Task: estimate the r2SCAN meta-GGA result for Ba3TeSe2 (space group Immm).
Answer: Se rms vibrational amplitude per axis at 0 K 4.8 pm, Se rms vibrational amplitude per axis at 300 K 11.2 pm, Te rms vibrational amplitude per axis at 0 K 4.1 pm, Te rms vibrational amplitude per axis at 300 K 10.8 pm, Ba rms vibrational amplitude per axis at 0 K 4.1 pm and Ba rms vibrational amplitude per axis at 300 K 10.9 pm

Task: estimate the r²SCAN+U result for CrGeWO<sub>6</sub> (space group P4<sub>2</sub>nm, No. 102) (at T = 300 K).
Answer: cubic anharmonic force as a percentage of the harmonic force at classical thermal displacements 12, 100 × τ<sub>4ph</sub>⁻¹/τ<sub>total</sub>⁻¹ for heat-carrying modes 2 and wave-like tunneling share of κ<sub>L</sub> in percent 1

Q: What does HSE06+SOC give for holes in HgTe (space group P3221)?
A: The Seebeck coefficient (1e+18 cm⁻³ doping, 600 K) is 619 μV K⁻¹, the Seebeck coefficient (1e+19 cm⁻³ doping, 600 K) is 422 μV K⁻¹, the Seebeck coefficient (1e+20 cm⁻³ doping, 600 K) is 226 μV K⁻¹ and the Seebeck coefficient (1e+21 cm⁻³ doping, 600 K) is 77 μV K⁻¹.

Task: estimate the r²SCAN+rVV10 result for vacancy-ordered double perovskite Cs2TcCl6 (space group Fm-3m).
Answer: Cs root mean square displacement (1D RMSD) at 298 K 0.151 angstrom, Tc root mean square displacement (1D RMSD) at 298 K 0.126 angstrom and Cl root mean square displacement (1D RMSD) at 298 K 0.150 angstrom

Task: estimate the r²SCAN+rVV10 result for Sr<sub>2</sub>ZnAsP (space group Cmc2<sub>1</sub>, No. 36) (at T = 300 K).
Answer: lattice thermal conductivity along the a axis 1.4 W/m·K, lattice contribution to the b-axis thermal conductivity 0.53 W/m·K and κ<sub>L</sub> along c 1.0 W/m·K

Task: estimate the r²SCAN+U result for Mg<sub>30</sub>ZnFeO<sub>32</sub> (space group P4/mmm, No. 123) (at T = 300 K).
Answer: median mean free path (MFP) of heat-conducting phonons 270 nm, median velocity of the phonons responsible for heat conduction 5.9 km s⁻¹ and median lifetime of heat-carrying phonons 47 ps

Q: What does r2SCAN meta-GGA give for Ba3WO6 (space group P-1)?
A: The Kurtz–Perry effective second-harmonic generation coefficient d<sub>KP</sub> is 0.00 pm/V and the largest second-harmonic generation d coefficient for all-parallel polarisations is 0.00 pm/V.

Q: What does r2SCAN meta-GGA give for ZrSnO<sub>4</sub> (space group I-4m2, No. 119)?
A: The NN Sn–O separation is 2.05 angstrom and the NN Zr–O separation is 2.07 angstrom.

Q: What does r2SCAN meta-GGA give for Li<sub>4</sub>Ca(BO<sub>3</sub>)<sub>2</sub> (space group Pnnm, No. 58) (at T = 300 K)?
A: The phonon frequency below which 50% of the heat is carried for a grain size of 100 nm is 90 cm⁻¹ and the phonon frequency below which 90% of the heat is carried for a grain size of 100 nm is 238 cm⁻¹.

Q: What does r²SCAN+SOC give for valence-band holes in HoIrSi<sub>3</sub> (space group I4mm, No. 107) (remark: The undoped crystal's own electrons and holes change the coefficient by 10 μV/K or more up to 10²¹ per cm³ at 300 K, up to 10²¹ at 600 K and up to 10²¹ at 900 K, and the second set's often at heavier doping and lower temperature too. Those values hang on the overlap, and on giving electrons and holes the same relaxation time. In the DFT code and without spin-orbit coupling, HSE06 gives these bands no gap)?
A: The Seebeck coefficient (1e+18 cm⁻³ doping, 900 K) is 4 μV K⁻¹, the Seebeck coefficient (1e+19 cm⁻³ doping, 900 K) is 4 μV K⁻¹, the Seebeck coefficient (1e+20 cm⁻³ doping, 900 K) is 4 μV K⁻¹ and the Seebeck coefficient (1e+21 cm⁻³ doping, 900 K) is 5 μV K⁻¹.

Measurements on Tl2WO4 (phase not stated) find a refractive index of 2.08 (at 589 nm).
Q: What does HSE06 hybrid DFT give for Tl2WO4 (space group P-3m1)?
A: The electronic contribution to the dielectric constant is 3.83, the refraction index is 1.96, the refractive index anisotropy (Δn) is 0.011, the reflectivity below the band gap is 0.105 and the electronic contribution to the polarizability is 16.2 Å³ per formula unit.

Measurements on YN (Fm-3m) find a formation enthalpy of -71 kcal/mol (298 K).
Task: estimate the r2SCAN meta-GGA result for YN (space group P6<sub>3</sub>/mmc, No. 194).
Answer: E<sub>f</sub> -1.9 eV atom⁻¹

Q: What does r²SCAN+rVV10 give for Ag<sub>2</sub>ReCl<sub>6</sub> (space group R-3, No. 148)?
A: The Ag phonon band center is 61 cm⁻¹, the Re phonon band center is 136 cm⁻¹ and the Cl phonon band center is 193 cm⁻¹.

Q: What does HSE06+SOC give for conduction electrons in ordered Cd<sub>0.5</sub>Zn<sub>0.5</sub>Te (space group I-42d, No. 122)?
A: The Seebeck coefficient (1e+18 cm⁻³ doping, 600 K) is -303 μV K⁻¹ and the Seebeck coefficient (1e+19 cm⁻³ doping, 600 K) is -131 μV K⁻¹.

Task: estimate the r2SCAN meta-GGA result for ordered In<sub>0.875</sub>Al<sub>0.125</sub>P (space group F-43m, No. 216).
Answer: hole Fröhlich polaron binding energy 15 meV and large-polaron binding energy for electrons 6 meV

Task: estimate the r²SCAN+SOC result for valence-band holes in C<sub>2</sub>H<sub>5</sub>KN<sub>3</sub>O<sub>3</sub>PS<sub>2</sub> (space group P-1, No. 2) (remark: The holes are so heavy that they may hop rather than move in bands, which the calculation assumes).
Answer: Seebeck coefficient (1e+18 cm⁻³ doping, 300 K) 709 μV K⁻¹, Seebeck coefficient (1e+19 cm⁻³ doping, 300 K) 511 μV K⁻¹, Seebeck coefficient (1e+20 cm⁻³ doping, 300 K) 312 μV K⁻¹ and Seebeck coefficient (1e+21 cm⁻³ doping, 300 K) 111 μV K⁻¹